Crystal	Symmetry	System	Method	Remark	Result
Si-H bond breaking of SiH$_{2}$(CH$_{3}$)-H, modeling H-rich SiC or SiCO, by OH⁻ in aqueous medium	-	associative pathway, 3 additional explicit waters, etchant concentration 1 mol/L	ωB97M-V/SMD//B3LYP-D4	this method missed its lab check; the change with temperature is unreliable	Gibbs free energy of activation ΔG‡ at 80 °C for the greatest climb from the reactants or any previously reached minimum 72.3 kJ mol⁻¹; log10(k$_{Eyring}$/s⁻¹) per bond at 80 °C with 1 mol/L etchant 2.2
low quartz (SiO$_{2}$)	-	S–H complex (S$_\text{O}$–H$_\text{i}$), minimum-energy configuration at every charge state	r²SCAN	not checked against measurements	trace of the relaxation volume tensor for q = +1, E$_{F}$ at the VBM 18.2 Å^3; Ω$_{rel}$ for q = +1 with E$_{F}$ at the conduction-band minimum 33.1 Å^3; ∂E^f/∂ε$_{biax}$, (001) plane, tensile ε > 0, q = +1, E$_{F}$ = VBM -71 meV/%; minimum ∂E$_{form}$/∂ε over orientations, uniaxial tension along [100] with lateral relaxation, charge state +1, Fermi level at E$_{v}$ -59 meV/%; max ∂E$_{form}$/∂ε for [100] uniaxial stress, tension positive, maximum taken over orientations, charge state q = +1, ε$_{F}$ = VBM -11 meV/%
Ta(CH$_{3}$)$_{2}$(NH)Cl* dissociation into Ta(CH$_{3}$)(NH)Cl* + CH$_{3}$* on the nitrogen-terminated (10$\bar{1}$1) surface of ε-TaN	-	-	optB88-vdW//rev-vdW-DF2	this method puts whole depositions too far uphill	ΔE$_{rxn}$ (species adsorbed separately) -0.61 eV
bare InSb(110) surface	-	reaction AsH3(g) → AsH2* + H* (dissociative adsorption; AsH2 goes to the In atom and H to the Sb atom) at two bonded surface atoms (bare In and bare Sb), in-plane supercell area 1.80 nm²	transition-state theory on HSE06-D3(BJ)//r2SCAN+rVV10	r2SCAN+rVV10 missed its lab check on barriers	lg(r/s⁻¹) per free surface site, gas → TS, 1 Torr, 300 °C -2.2; lg(r/s⁻¹) per free surface site, gas → TS, 1 Torr, 400 °C -1.4; lg(r/s⁻¹) per free surface site, gas → TS, 1 Torr, 500 °C -0.8; log10 of the rate coefficient in s⁻¹ for crossing the barrier out of the adsorbed state at 300 °C 1.5; log10 of the rate coefficient in s⁻¹ for crossing the barrier out of the adsorbed state at 400 °C 3.1; log10 of the rate coefficient in s⁻¹ for crossing the barrier out of the adsorbed state at 500 °C 4.3
In$_{2}$O$_{3}$ in the amorphous state	-	O atom (bonded to 3 In; 1.88 Å from the defect) at interstitial H (charge -1; as a hydroxyl; nearest metals In at 2.5 Å, In at 2.6 Å, In at 2.8 Å, In at 2.9 Å and In at 3.0 Å)	r²SCAN	such values missed their lab check; a learned potential made the glass; it may ionize in a larger cell; metals trap two of the electrons, and in HSE06 such forms are almost never as stable as charge +1; includes a lasting rearrangement of the glass; the sign means little, as η is near 1	NQCC C_Q for ¹⁷O 2.31 MHz; EFG asymmetry parameter η 1
a CuInP2S6-type monolayer of AgGaP2S6	-	relaxed from a polar start	r2SCAN+rVV10	this method missed its lab check; it has no polar well	height of the mobile cation above the layer's middle -0.002 Å
Ge(100)-(2×1), with one SH and one H on each dimer, and every SH on the same side of the row	-	Hf atom (in Cl3Hf; bonded to 3 Cl, and to 2 S of the surface) of the adsorbed product of the step S-H* + HfCl4 → S-HfCl3* + HCl, coverage 0.78 per nm²	r2SCAN ΔSCF on r2SCAN+rVV10 geometries	its lab check passed, but had no case like this; its calibration, in a metal, may not carry over; the product may have lower forms; less sure, as electrons probably drifted into a level that the hole pulls down; less sure for a transition metal in a compound	Hf 4f7/2 binding energy (referenced to the vacuum level of the adsorbate-free surface, calibrated to one measured line) 21.75 eV
isolated Ag adatom at the B-type step (triangular microfacet) on Ti(0001)	-	-	PBEsol	the same calculation in r2SCAN+rVV10 missed its lab check on metal adatoms	adatom adsorption energy at the lower step edge, referenced to the isolated atom (negative if bound) -3.516 eV
wurtzite ZnO	P6$_{3}$mc	Re on the Zn site, charge +3, spin 1, about C3v symmetry, nucleus: Zn with 4 O at 1.90 to 2.23 Å, 3.11 Å from the atom with the most spin, mean of 3 alike	HSE06	the isotropic part lacks core polarization	principal component of A(⁶⁷Zn) with the smallest absolute value 9.60 MHz; zinc-67 hyperfine interaction along the principal axis of intermediate coupling strength 9.65 MHz; largest-magnitude principal value of the ⁶⁷Zn hyperfine tensor 10.7 MHz
the aqueous cleavage of the Zr-O bond of Zr(OH)3-OZr(OH)3 (a cluster model of ZrO2) by water	-	2 further explicit waters, in pure water, hydrolysis	r2SCAN-D4/SMD//B3LYP-D4	this method missed its lab check; includes the metal's uptake of water; the metal may hold too few waters; forms with a further bridge, which can be much lower, were left out	complexation free energy at 25 °C (reactant complex minus separated reactants) -61.0 kJ mol⁻¹; Gibbs free energy of the product complex relative to the separated reactants at 25 °C -16.6 kJ mol⁻¹
self-trapped holes (a peroxide at charge +2) in amorphous Ga-Zn oxide (Ga:Zn = 5:1)	-	arithmetic mean over sites at the VB maximum	r²SCAN	a learned potential made the glass; not checked against measurements, and a related check on crystals missed	(2+/0) defect level below the bottom of the conduction band 2.31 eV; (2+/0) defect level above the top of the valence band -0.10 eV
c-BN:O (F-43m) with O_N on 1.56% of N sites, 1.3×10²¹ cm⁻³	-	periodic dopants in charge state q = 0, undoped lattice parameters from r2SCAN	r²SCAN	not checked against measurements	mean linear eigenstrain of the cell 0.049 %; dopant-induced linear strain normalized to dopant density 0.37 Å^3; calculated bandgap variation arising from impurity-induced lattice strain alone -0.002 eV
a-HfO$_{2}$/a-In$_{2}$O$_{3}$ stack	-	O atom (bonded to 1 H at 0.97 Å and 2 In at 2.10 to 2.22 Å; bonded to the added H; 3.0 Å into the amorphous In2O3 from the interface) at Al on In's site with added H (charge +1; 3.5 Å into the amorphous In2O3 from the interface) in a stack	HSE06	one small model of the interface; includes a wider rearrangement of the stack	q$_{IAO}$(O) in the ground state -0.77 e
reaction AlH2(acac)* → AlH(acac)* + H* on Al-terminated NiAl(100)	-	acac: acetylacetonate	rev-vdW-DF2	this method missed its lab check; a bond is so stretched that an adsorbate may be little more than its pieces	energy barrier for the surface reaction from the adsorbed initial state 0.33 eV
reaction Al(acac)(CH3)2* → Al(acac)(CH3)* + CH3* on Al/Ru-terminated RuAl(110)	-	acac: acetylacetonate	RPBE//rev-vdW-DF2	-	energy barrier for the surface reaction from the adsorbed initial state 0.05 eV; apparent activation energy relative to the gas-phase reactant 0.10 eV
O vacancy with two H inside, in amorphous InGaZnO (cation ratio In:Ga:Zn = 3:2:1)	-	mean value over the sites	DD-PBE0 + transition-state theory with r2SCAN prefactors	a learned potential made the glass; not checked against measurements; in r2SCAN it would probably ionise first at some sites	log10 of the lowest-barrier hop rate per second, two H on metals → one H on metal + hydroxyl, charge 0, 100 °C -2.7; log10 of the lowest-barrier hop rate per second, two H on metals → one H on metal + hydroxyl, charge 0, 250 °C 1.7; log10 of the lowest-barrier hop rate per second, two H on metals → one H on metal + hydroxyl, charge 0, 400 °C 4.2
CF$_{3}$C(O)CCOH* → CF$_{3}$C(O)CCO* + H* on Rh(100)	-	-	rev-vdW-DF2	not checked against measurements	ΔE$_{rxn}$ (species adsorbed separately) 0.10 eV
VN	P-6m2	Hf on V's site	PBEsol on r2SCAN geometries	not checked against measurements	defect formation energy of dissolved Hf, chemical potentials fixed by bulk Hf and bulk V 1.08 eV
ordered ZnSe$_{0.25}$S$_{0.75}$	P$\bar{4}$3m	B on the Se site, ordered structure, atoms exchanged with the bulk elements	rev-vdW-DF2 with HSE06 band edges	not checked against measurements	defect formation enthalpy with the Fermi energy at midgap 5.33 eV; favored charge state for the Fermi level at the gap center -1 e
free sheet of graphene	-	recoil ejection of C from the surface, recoil atom: outermost C, C–C bonds to surface: 3, direction: outward normal, recoil energy: 21.82 eV, cell area: 3.91 nm², temperature: 0 K, trajectories: 1	r2SCAN molecular dynamics	-	ΔPE at 36.93 fs 17.32 eV; ΔPE at 47.67 fs 17.22 eV
Ag at the (20$\bar{2}$1)[1$\bar{2}$10] symmetric tilt grain boundary of hcp Ru	-	1 solute atom per 0.72 nm²	r²SCAN	only its sign was checked against measurements; the host has moments that may be an artifact	Rice-Wang ΔW$_{sep}$ per solute, no solute migration to a better surface site after cleavage (< 0 embrittling) -1.06 eV; ΔW$_{sep}$ (solute at its as-cleaved surface site) -0.24 J/m2
α-AlF$_{3}$(01$\bar{1}$2) (CN = 5 site)	-	ligand transfer F* + Zn(CH3)2 → CH3* + ZnF(CH3), which hands CH3 to a top Al atom (originally bonded to 5 F), 1.92 nm² slab cell	HSE06-D3(BJ)//r2SCAN+rVV10	r2SCAN+rVV10 missed its lab check on barriers; no saddle was found	ΔE‡ relative to the adsorbed state 2.75 eV
B3 AlAs	-	Ni on the Al site, minimum-energy configuration at every charge state	HSE06	not checked against measurements	trace of the relaxation volume tensor for q = -2, E$_{F}$ at the VBM -1.5 Å^3; Ω$_{rel}$ for q = -2 with E$_{F}$ at the conduction-band minimum 5.4 Å^3; ∂E^f/∂ε$_{biax}$, (001) plane, tensile ε > 0, q = -2, E$_{F}$ = VBM 7 meV/%; minimum ∂E$_{form}$/∂ε over orientations, uniaxial tension along [110] with lateral relaxation, charge state -2, Fermi level at E$_{v}$ -4 meV/%; max ∂E$_{form}$/∂ε for [110] uniaxial stress, tension positive, maximum taken over orientations, charge state q = -2, ε$_{F}$ = VBM 11 meV/%
isolated neutral La–Pb diatomic system	-	zero of energy at infinitely separated atoms, lowest electronic state obtained	scalar-relativistic MP2	not checked against measurements; less sure, as one determinant describes the pair poorly	interaction potential at an internuclear distance of 0.8 Å 965.9 eV
P diffusion along the coincidence interface of Ru(0001) with N-terminated TiN(111)	-	16:13 heterointerface supercell, azimuthal angle 13.9°, misfit strain of 0.3% and 0.3% accommodated in TiN	r²SCAN	this method missed its lab check; an idealized interface	relative energy of substitutional P, referenced to the most stable P state there 0.00 eV; excess energy of the P_Ru–V_Ru defect complex over the most favorable P state there 0.64 eV; relative energy of the P interstitial or interstitialcy, referenced to the most stable P state there 1.57 eV
amorphous mixed oxide of indium, gallium and zinc in the atomic proportions 1:1:4	-	O atom (neighbours Ga at 1.82 Å (which has 4 O), Zn at 1.88 Å (4 O), Zn at 1.96 Å (4 O)), pristine, quenched model 6, 1 eV broadening, energies calibrated against the measured ZnO peak	r2SCAN with a full core hole	such values missed their lab check; a learned potential made the glass	O K-edge absorption onset at a cross section of 0.25 Mb 532.05 eV; spectral centroid E$_{c}$ of the oxygen K-edge absorption in the range 528 to 548 eV 538.73 eV; O K-edge XANES peak energy (peak 1 of 2) 534.4 eV; O K-edge photoabsorption peak location (no. 2 of 2) 537.4 eV
Si-C bond cleavage of the SiF$_{3}$-C$_{6}$H$_{5}$ cluster by the OH⁻ anion in aqueous solution (pristine or plasma-exposed low-k film model)	-	associative pathway, 3 additional explicit waters, etchant concentration 1 mol/L	ωB97M-V/C-PCM//B3LYP-D4	this method missed its lab check; the change with temperature is unreliable	log10(k$_{Eyring}$/s⁻¹) per bond at 80 °C with 1 mol/L etchant -5.9
TiSi$_{2}$	Fddd	free-standing (111) slab, 0.87 nm thick,, shortest axis a, longest axis c, slab of 14 atomic planes terminated by Si on both sides, cut 0.28 Å above the next Si plane, top face carrying an ordered F layer at 4.4 atoms nm⁻², at 300 K with current in the [1$\bar{1}$0] direction, resolved by projection onto atom-centred spheres	r²SCAN	-	relative contribution of adsorbed fluorine to the ballistic conductance 0.5 %; proportion of the total ballistic conductance G$_{bal}$ in atomic plane 1 from the top (a plane of silicon) 2.2 %; proportion of the total ballistic conductance G$_{bal}$ in atomic plane 2 from the top (a plane of silicon) 1.9 %; proportion of the total ballistic conductance G$_{bal}$ in atomic plane 3 from the top (a plane of silicon) 2.4 %; proportion of the total ballistic conductance G$_{bal}$ in atomic plane 4 from the top (a plane of titanium) 17.5 %; proportion of the total ballistic conductance G$_{bal}$ in atomic plane 5 from the top (a plane of titanium) 14.9 %
reaction Hf(cyclo[CCHCHCHCH])(NH)Cl* → Hf(cyclo[CCHCHCHCH])Cl* + NH* on Hf/N-terminated HfN(100)	-	-	RPBE//rev-vdW-DF2	this method puts whole depositions too far uphill	ΔE$_{rxn}$ (species adsorbed separately) 1.41 eV
perovskite CaTiO3 with 1 Bi for Ca and 1 Sc for Ti in 8 formula units	-	one quasi-random cell, stress-free, space group P1, pseudocubic axes a ≤ b ≤ c	LDA	not checked against measurements; the perovskite cell's tilts and polarity may come from its cation order	mean bridging-anion bond angle between neighbouring octahedra 152.0 degrees; maximum lattice angle deviation from 90° 1.4 degrees
wurtzite AlN	P63mc	Ca on Al's site next to Ge on Al's site, charge -1, spin 1/2, about C1 symmetry, nucleus: N with 3 Al at 1.87 to 1.89 Å and 1 Ge at 2.01 Å, 2.01 Å from the atom with the most spin	r2SCAN on HSE06 geometries	this charge is never the stable one; in a test radical the isotropic part was over 25% off the all-electron value	isotropic part of the nitrogen-14 hyperfine tensor 68.8 MHz; ¹⁴N dipolar HFCC A$_{dip}$ (A∥ = A$_{iso}$ + 2A_dip) 5.22 MHz
CoSi$_{2}$	Fm$\bar{3}$m	Os on the Si site	r²SCAN	-	Bader charge on Os -0.25 e; magnetic moment on the Os atom 0 Bohr magnetons; relaxation volume ΔV$_{rel}$ 3.8 Å^3; shortest osmium-cobalt distance 2.30 Å; shortest osmium-silicon distance 2.68 Å